Calculated properties

compound; space group; system; functional; result
Ba3Si4C6; P6/mmm; -; DFT (r2SCAN); "theoretical density 4.10 g/cm3; energy relative to competing phases 52 meV per atom; cohesive energy per atom 5.69 eV per atom; density of states at the Fermi energy 0.36 per eV per atom"
Mn2Co2CuSb2; P-4m2; -; DFT (r2SCAN); B0 109 GPa
LiCu2PS4; Pnma; -; HSE06+D3; formation enthalpy -0.59 eV per atom
Ag6HgAl6O13; P-1; -; DFT (r2SCAN); total magnetic moment per atom 0.00 μB per atom
ordered Mg0.25Zn0.75Te0.25S0.75; Cm; -; hybrid DFT (HSE06); "computed smallest valence-to-conduction band separation at the same k-point 2.89 eV; computed Eg (with SOC) 2.77 eV"
BiSbO2S; C2/m; -; DFT (r2SCAN); total magnetic moment per atom 0.00 μB per atom
MgAu2Cl4; P2/m; -; r2SCANh; total magnetic moment per atom 0.00 μB per atom
MgZrAs2; P-3m1; -; DFT (r2SCAN); "energy relative to competing phases -1 meV per atom; density of states at the Fermi energy 0.22 per eV per atom"
GeSi3C4; I-42m; (100) surface; r2SCAN+rVV10; specific surface energy 3.10 J/m²
Hf4Pt4InSn3; P-43m; -; DFT (r2SCAN); total magnetic moment per atom 0.00 μB per atom
ordered Sr0.5Ca0.5SO4; Amm2; -; r2SCAN+rVV10; "modulus of elasticity in shear 27 GPa; tensile modulus 72 GPa"
ScInAl2O6; P2_1/m; -; DFT (r2SCAN); B0 166 GPa